DFT results

Calculations on GdTaSi (P4/nmm) with r2SCAN yield a mean energy of a set of vacancies of 3.09 eV.
With r2SCAN, we obtain for Pd4Au5 (I4/mmm) a mean energy of a set of vacancies of 1.01 eV.
Calculations on YCuSi (P63/mmc) with PBEsol yield a mean energy of a set of vacancies of 2.14 eV.
Calculations on Mn3GaAl2 (Cmmm) with r2SCAN yield a mean energy of a set of vacancies of 1.51 eV.
With r2SCAN, we obtain for Ni2VAl (Fm-3m) a mean energy of a set of vacancies of 0.95 eV.
Calculations on full-Heusler Ni2TiSn with PBEsol yield a mean energy of a set of vacancies of 0.61 eV.
With r2SCAN, we obtain for alpha-Ta5Si3 a mean energy of a set of vacancies of 2.09 eV.
Calculations on W3Ge4 (I4/mmm) with r2SCAN yield a mean energy of a set of vacancies of 1.72 eV.